* tetragonal MgAgBi [P4/nmm]: r2SCAN meta-GGA ΔHf -0.12 eV atom⁻¹
* monoclinic InBi3SSeTe4 [Cm]: r2SCAN meta-GGA (remark: doubtful: it includes the strain energy of another functional's geometry) ΔHf -0.32 eV atom⁻¹
* triclinic CaTiPbO5 [P-1]: DFT (PBEsol) ΔHf -2.29 eV atom⁻¹
* In5GaN4Sb2 [Cm]: DFT-LDA (remark: doubtful: it includes the strain energy of another functional's geometry) ΔHf -0.01 eV atom⁻¹
* monoclinic Sc2RhGeSi [C2/m]: MACE-MPA-0 (machine-learned potential) ΔHf -1.00 eV atom⁻¹
* LuTaO4 [I41/a]: MACE-MPA-0 (machine-learned potential) ΔHf -3.45 eV atom⁻¹
* tetragonal CaMgAgAu4 [I-4m2]: BEEF-vdW ΔHf -0.51 eV atom⁻¹
* monoclinic FeCoNi3Pt3 [C2/m]: HSE06 hybrid DFT ΔHf -0.45 eV atom⁻¹
* monoclinic TaV2Rh3Ni6 [C2/m]: DFT-LDA (remark: doubtful: it includes the strain energy of another functional's geometry) ΔHf -0.34 eV atom⁻¹
* OsO2BrCl [Fmm2]: r2SCAN+D3(BJ) ΔHf -0.76 eV atom⁻¹
* monoclinic Hf2Ta3 [C2/m]: DFT-LDA (remark: doubtful: it includes the strain energy of another functional's geometry) ΔHf 0.13 eV atom⁻¹
* ZrTiAs [I4/mmm]: MACE-MPA-0 (machine-learned potential) ΔHf -0.99 eV atom⁻¹
* monoclinic VSnSSe3 [Pm], two-dimensional (2D) nanosheet, 1-layer-thick film: r2SCAN meta-GGA (remark: doubtful: it includes the strain energy of another functional's geometry) ΔHf -0.58 eV atom⁻¹
* Ag2HfCl6 [P-31m], sheet, 1 layer: r2SCAN+rVV10 ΔHf -1.45 eV atom⁻¹
* monoclinic Y2Ag2Mg3 [C2/m]: HSE06 hybrid DFT ΔHf -0.25 eV atom⁻¹
* tetragonal TiV2N [P4/nmm]: r2SCAN meta-GGA ΔHf -1.00 eV atom⁻¹
* tetragonal Hf5Se4 [I4/m]: PET-MAD-S 1.6 (machine-learned potential) ΔHf -1.04 eV atom⁻¹
* trigonal MgHgZn4Te6 [P3m1]: PET-OMAD-S (machine-learned potential) ΔHf -0.41 eV atom⁻¹
* tetragonal ZrPd2Zn2 [P4/mbm]: HSE06 hybrid DFT (remark: doubtful: it includes the strain energy of another functional's geometry) ΔHf -0.58 eV atom⁻¹
* BaHCl2 [P2/m]: PET-MAD-S 1.6 (machine-learned potential) ΔHf -2.21 eV atom⁻¹
* tetragonal Ba4SrAu5 [P4/mmm]: r2SCAN+rVV10 (remark: doubtful: it includes the strain energy of another functional's geometry) ΔHf -0.73 eV atom⁻¹
* monoclinic BaSrAs4F16 [C2/m]: r2SCAN+D3(BJ) ΔHf -2.75 eV atom⁻¹
* rhombohedral Ag7Au2Cu6 [R3]: DFT (PBEsol) ΔHf 0.18 eV atom⁻¹
* orthorhombic cesium tetrabromogallate [Pnma]: PET-OMAD-S (machine-learned potential) ΔHf -1.36 eV atom⁻¹
* tetragonal Lu3ScNb4Si4 [I4mm]: DFT (PBEsol) ΔHf -0.67 eV atom⁻¹
* rhombohedral SrCa8Pd6 [R-3]: DFT (PBEsol) ΔHf -0.51 eV atom⁻¹
* Ga3AlP3Sb [R3m]: HSE06 hybrid DFT ΔHf -0.44 eV atom⁻¹
* hexagonal scandium monosulphide [P63/mmc]: PET-MAD-S 1.6 (machine-learned potential) ΔHf -2.14 eV atom⁻¹; vs experiment: ScS (NaCl type, Fm-3m): formation enthalpy -413 kJ/mol, or -2.14 eV/atom (298 K)
* rhombohedral KNa2YCl6 [R-3]: HSE06 hybrid DFT ΔHf -2.19 eV atom⁻¹
* monoclinic La6Co2N [C2/m]: SevenNet-0 (machine-learned potential) (remark: doubtful: it relaxed to a cell whose proportions differ from the given one's by over 8%) ΔHf -0.35 eV atom⁻¹
* monoclinic Hg3Te2S [C2]: DFT (PBEsol) ΔHf -0.10 eV atom⁻¹
* orthorhombic Hf3Zr2Mn [Cmmm]: DFT (PBEsol) ΔHf -0.04 eV atom⁻¹